Simulation summary

HSE06 on r2SCAN+rVV10 geometries gives rock salt-type AlN:Mg,Zr (25% Mg, 25% Zr, relative to all cations) (stress-free, Al24Mg12Zr12N48 SQS supercell, one configuration) (remark: the same calculation in r2SCAN+rVV10 missed its lab check) an E − E_wz of -13.2 meV per formula unit.
HSE06-D3(BJ) predicts that the band of the antisymmetric Si-O stretch of OH bonded to Si (mixed with the bend of OH bonded to Si; Si-O stretch of OH bonded to Si; one mode per cell) on a-SiO2 with 4.1 surface OH sites per nm² (simulation cell of 1.5 nm²) (remark: not checked against measurements; one small patch, and a learned potential made the glass) has an integrated IR absorption intensity per cell, polarised along the surface normal of 0.8 km/mol.